DFT-HSE06 gives Li2SrSnTe2Se2 in Fmm2, #42 (remark: doubtful: it includes the strain energy of another functional's geometry) an alloy formation enthalpy from the I-42m parent compounds Li2SrSnSe4 and Li2SrSnTe4 of 16.72 meV/atom.